Crystal	Symmetry	Functional	Result
ordered Pd<sub>2</sub>Sb<sub>0.5</sub>As<sub>0.5</sub>	Cmc2<sub>1</sub>	DFT-r2SCAN	spectral reflectance R(λ) at 450 nm 53 %; spectral reflectance R(λ) at 550 nm 56 %; spectral reflectance R(λ) at 633 nm 59 %; spectral reflectance R(λ) at 650 nm 60 %
TlCr2OsO8	Cmmm	r2SCAN+U	total DOS at the Fermi energy calculated with SOC 0.25 per eV per atom